Computed values

Ca8Ga2Sn (space group #12)
functional: DFT (r2SCAN)
zz component of the Sn electric-field-gradient tensor in its principal axis system: 8.24 ×10²¹ V/m²
asymmetry parameter η of the Sn EFG tensor: 0.43

Sb2TeSe2 (space group #166)
functional: HSE06+SOC
Seebeck coefficient Sa of the undoped material at 600 K: -158 μV K⁻¹
Seebeck coefficient Sa of the undoped material at 900 K: -96 μV K⁻¹
thermopower S (undoped, c direction, 300 K): 301 μV K⁻¹
thermopower S (undoped, c direction, 600 K): 204 μV K⁻¹
thermopower S (undoped, c direction, 900 K): 134 μV K⁻¹

V12CrGe3 (space group Pmmm)
functional: r2SCAN+SOC
μ_orb of Cr (spins ∥ c): -0.012 μB

Rh2IrIn4 (space group R-3m), 193Ir Mössbauer spectrum
functional: DFT (r2SCAN)
iridium quadrupole splitting Δ: -0.19 mm/s
zz component of the Ir electric-field-gradient tensor in its principal axis system: -1.26 ×10²¹ V/m²
asymmetry parameter η of the Ir EFG tensor: 0.00

AlSnIrO6 (space group #163), 193Ir Mössbauer spectrum
functional: DFT (r2SCAN)
iridium quadrupole splitting Δ: 1.96 mm/s
zz component of the Ir electric-field-gradient tensor in its principal axis system: 12.7 ×10²¹ V/m²
asymmetry parameter η of the Ir EFG tensor: 0.00

murchisite (Cr5S6) (space group #163)
functional: r2SCAN+SOC
MAE density: -0.26 MJ/m³
E_MAE: -0.059 meV per magnetic atom

SrVSi2O6 (space group #15)
functional: r2SCAN+SOC
orbital magnetic moment of vanadium with spins along [−0.31 0 1]: -0.026 μB
orbital magnetic moment of vanadium with spins along [0.73 0 1]: -0.025 μB

SrIn2CrF8 (space group P-1)
functional: r2SCAN+SOC
orbital magnetic moment of chromium with spins along [0.18 1 0.15]: -0.010 μB

Gd3Sc5O12 (space group #230), at 300 kelvin
functional: DFT (r2SCAN)
κ_lat: 2.5 W/(m K)
κL at 100 nm grain size: 1.9 W/(m K)
lattice heat diffusivity: 1.0 mm²/s

Ca2Ni17 (space group R-3m)
functional: r2SCAN+SOC
MAE density: 0.70 MJ/m³
E_MAE: 0.060 meV per magnetic atom
magnetocrystalline anisotropy field μ₀H_A: 3.4 T
magnetic hardness parameter: 1.80
upper bound on (BH)_max: 54 kJ/m³

Ni2IrSn4 (space group #166)
functional: DFT (r2SCAN)
zz component of the Ir electric-field-gradient tensor in its principal axis system: -24.4 ×10²¹ V/m²
asymmetry parameter η of the Ir EFG tensor: 0.00
Ir quadrupolar coupling magnitude: 481 MHz
position of the highest-frequency peak in the iridium NQR spectrum: 240 MHz

Mn2Fe (space group #63)
functional: r2SCAN+SOC
orbital magnetic moment of iron with spins along the a axis: 0.049 μB
m_orb(Fe) for M ∥ b: 0.056 μB

Y2MgF8 (space group C2/m)
functional: DFT (r2SCAN)
electron effective mass including polaronic renormalisation: 1.9 m_0

RbLi4Cu3F12 (space group Im-3)
functional: hybrid DFT (HSE06)
largest absolute integrated magnetization in any Cu atomic sphere: 0.82 μB

zircon-type ScAsO4 (space group #141), manganese at the scandium position, at the allowed chemical potentials that minimize its formation energy
functional: r2SCAN with HSE06 band edges
remark: further charges may be stable
defect formation energy at mid-gap: 0.82 eV

Dy3NiAlS7 (space group #173)
functional: DFT (r2SCAN)
Curie–Weiss temperature excluding 4f moments: -116 K

NiAs2O (space group #12)
functional: DFT (r2SCAN)
local magnetic moment on Ni: 0.80 μB
local magnetic moment on O: 0.05 μB

TeSeO4 (space group #9), niobium at the tellurium position, at the allowed chemical potentials that minimize its formation energy
functional: r2SCAN with HSE06 band edges
defect formation energy at mid-gap: 1.14 eV

Y6AlSi2 (space group #71)
functional: DFT (r2SCAN)
universal elastic anisotropy index: 0.17

V2Co3Ni3 (space group #47)
functional: r2SCAN+SOC
μ_orb of V (spins ∥ c): -0.007 μB

Ca4NiO6 (space group #167), holes
functional: HSE06+SOC
remark: The holes are so heavy that they may hop rather than move in bands, which the calculation assumes
Seebeck coefficient (1e+18 cm⁻³ doping, 300 K): 776 μV K⁻¹
Seebeck coefficient (1e+19 cm⁻³ doping, 300 K): 578 μV K⁻¹
Seebeck coefficient (1e+20 cm⁻³ doping, 300 K): 380 μV K⁻¹
Seebeck coefficient (1e+21 cm⁻³ doping, 300 K): 187 μV K⁻¹

MnNi4Ga3 (space group R-3m)
functional: DFT (r2SCAN)
universal elastic anisotropy index: 3.9

MnRhSbO6 (space group #15)
functional: r2SCAN+U
ρ × λ (worst axis): 62.4 ×10⁻¹⁶ Ω m²
spin polarisation of the current: 100 %

double perovskite Ba2ScTaO6, tungsten at the tantalum position
functional: r2SCAN with HSE06 band edges
remark: further charges may be stable
charge-state transition level (+/0) referenced to the VBM: 3.86 eV
charge-state transition level (+/0) under the CBM: 0.80 eV
charge-state transition level (0/−) referenced to the VBM: 4.14 eV
charge-state transition level (0/−) under the CBM: 0.52 eV
charge-state transition level (−/2−) referenced to the VBM: 4.36 eV
charge-state transition level (−/2−) under the CBM: 0.29 eV